Computed values

Q: What does LC-ωPBE-D3(BJ)/SMD//B3LYP-D4 give for the reaction H2O + [BF(OH)3]⁻ = HF + [B(OH)4]⁻ (aqueous, as written) (1 M undissociated species in pure water, implicit solvent only) (remark: ωB97M-V favors borates' fluorination far too much, to judge by measurements; the continuum hydrates HF too weakly)?
A: The Gibbs free energy of reaction at 25 °C is 56.6 kJ/mol.

Task: estimate the r2SCAN-D4/SMD//B3LYP-D4 result for the solution-phase reaction HCl + Si(NH2)(NHSiH3)3 → NH3 + SiCl(NHSiH3)3 (solvent: water) (1 M undissociated species in pure water, implicit solvent only) (remark: checked against only a few measurements).
Answer: Gibbs free energy of reaction at 25 °C -50.2 kJ/mol

Q: What does ωB97M-V/SMD//B3LYP-D4 give for the aqueous transformation of the reactants H2O2 and Ga(OH)2(OGaF2(H2O))(H2O) into the products GaF2(OOH)(H2O) and Ga(OH)3(H2O) (1 M undissociated species in pure water, implicit solvent only) (remark: checked against only a few measurements)?
A: The Gibbs free energy of reaction at 25 °C is 51.9 kJ/mol and the ΔE_elec of reaction is 66.7 kJ/mol.

Q: What does ωB97M-V/C-PCM//B3LYP-D4 give for the solution-phase reaction H2O2 + GeH(GeH3)(SiH3)2 → H2O + GeH(GeH3)(SiH3)(OSiH3) (solvent: water) (1 M undissociated species in pure water, implicit solvent only) (remark: checked against only a few measurements)?
A: The Gibbs free energy of reaction at 25 °C is -410.0 kJ/mol.